- splitting of Si(CH3)3–OSiH3 (a cluster mimicking low-k organosilica) at the Si–O bond by H3PO4 and H3O⁺ acting together in water, 3 extra explicit H2O, [preassociated etchant] = 1 M, direct route, no adduct: r2SCAN-D4/SMD//B3LYP-D4 (remark: this method missed its lab check) relative Gibbs energy of the pre-reactive complex (25 °C, separated reactants as zero) 21.3 kJ mol⁻¹, Gibbs free energy of the transition state (Si–O formation, Si–O cleavage and 2 H transfers) relative to the separated reactants at 25 °C 91.1 kJ mol⁻¹, ΔGPC relative to isolated reactants (T = 25 °C) 15.9 kJ mol⁻¹
- bare α-quartz SiO2(0001), closed by siloxane bridges, reaction SiMe3(NMe2) → SiMe3* + NMe2* (dissociative adsorption), 1.44 nm² cell: r2SCAN+rVV10 zero-point energy correction to the activation energy from the adsorbed state -0.04 eV, zero-point vibrational energy (ZPVE) correction to the TS energy, relative to the separated reactants -0.04 eV, zero-point energy correction to the adsorption energy before reaction 0.00 eV
- SrTiO3 (perovskite, 8 f.u. cell, 5 Sn in place of Ti), monodomain at 0 K and constant strain, one unstressed quasi-random configuration, SG P1, pseudocubic lattice parameters a ≤ b ≤ c: r2SCAN+rVV10 with PBEsol's Born charges and ε∞ (remark: not checked against measurements; seems to include a switch that may be irreversible; the cell is polar, so this may be a frozen ferroelectric's response; its symmetry isn't settled; omits the quantum motion that keeps real SrTiO3 non-polar) dielectric constant along b between fields of ±1 MV/cm 94.1, field-induced polarization at 1 MV/cm along the b axis, for the stiffer field polarity 2.79 μC cm⁻², Wst (1 MV/cm, E ∥ b, stiffer sense) 1.35 J/cm³, induced polarization ΔP at E = 1 MV/cm in the more polarizable sense of b 13.70 μC cm⁻², stored energy density at 1 MV/cm along the b axis for the softer field polarity 2.37 J/cm³
- cyclo[CH2CHCHCHCHCH]* → C6H6* + H* on Co(0001): RPBE//rev-vdW-DF2 (remark: not checked against measurements) reaction energy for separately adsorbed reactants and products -0.47 eV
- gaseous ZnMe(OAc), name: (acetato)(methyl)zinc: PBE0-D3(BJ)//ωB97X-D3(BJ) (remark: not checked against measurements; the ion is at best metastable) adiabatic electron affinity (AEA) 0.02 eV, anion vertical detachment energy 1.08 eV
- rupture of the Si–N linkage upon NH2O⁻ attack on Si(NH2)2F–NHSiH3 (a molecular model of silicon nitride) in aqueous media, extra explicit waters: 3, etchant: 1 M, mechanism: associative: PBE0-D3(BJ)/SMD//B3LYP-D4 (remark: this method missed its lab check) relative Gibbs energy of the pre-reactive complex (25 °C, separated reactants as zero) 13.5 kJ mol⁻¹, first transition-state free energy referenced to the reactants at infinite separation (silicon–oxygen bond formation, 25 °C) 47.2 kJ mol⁻¹, G(first intermediate, adduct) − G(separated reactants) at 25 °C -10.4 kJ mol⁻¹, TS2 free energy referenced to the free reactants (H-transfer step, T = 25 °C) 0.2 kJ mol⁻¹, relative free energy at 25 °C of the adduct formed as the second intermediate, with the sum of the isolated reactants set to zero -13.2 kJ mol⁻¹, relative Gibbs energy of the third transition state (Si-O bond formation, 25 °C, separated reactants = 0) 43.8 kJ mol⁻¹
- gaseous ScF3⁺, doublet, cation of: scandium trifluoride: ωB97X-D3(BJ) net Hirshfeld charge on the Sc atom 1.30 e, minimum Hirshfeld charge on a single F atom -0.21 e, most positive F net atomic charge by Hirshfeld partitioning -0.04 e, Hirshfeld ρs(Sc) -0.02, lowest Hirshfeld atomic spin density among the F atoms 0.00, highest Hirshfeld spin population among the fluorine atoms 0.51
- single-layer Ga2Se3 with an α-In2Se3-type structure, at -2% biaxial strain, in a form with sixfold metals and the middle anion centred (AbCaB), on the polar form's lattice: r2SCAN+rVV10 (remark: not checked against measurements) energy relative to the polar form 374.23 meV per 5-atom cell